Simulation summary

1. antiperovskite La3AlN (Pm-3m), (211) surface: r2SCAN meta-GGA surface energy 1.0 J/m2
2. 1T-iridium ditelluride(0001) surface: r2SCAN+D4 surface energy 0.4 J/m2
3. BaCu₂GeTe₄(120) surface (Ama2): r2SCAN+rVV10 surface energy 0.5 J/m2
4. Al₂SeS₂(310) surface (I4₁md): r2SCAN+rVV10 surface energy 0.6 J/m2
5. intermetallic Ce₂NiRh₃(202̄5) surface (R3̄m): r2SCAN meta-GGA surface energy 1.5 J/m2
6. intermetallic Ta₂Nb₂Pd(001) surface (I4/mmm): r2SCAN meta-GGA surface energy 1.9 J/m2
7. indium bismuth telluride In₄BiTe₂ (I4₁/amd), (112) facet: r2SCAN+rVV10 surface energy 0.3 J/m2
8. indium aluminum antimonide InAl₄Sb₅ (Imm2), (110) facet: r2SCAN meta-GGA surface energy 0.7 J/m2
9. barium indium fluoride BaIn₂F₈ (C2/m), (021) facet: r2SCAN meta-GGA surface energy 0.5 J/m2
10. copper cadmium aluminum sulfide CuCdAlS₃ (C222₁), (101) facet: r2SCAN meta-GGA surface energy 0.6 J/m2
11. intermetallic LiMg₂Ag₂(150) surface (Cmcm): r2SCAN meta-GGA surface energy 0.9 J/m2
12. ZrSn15S32 (R-3m), (01-12) surface: r2SCAN meta-GGA surface energy 0.4 J/m2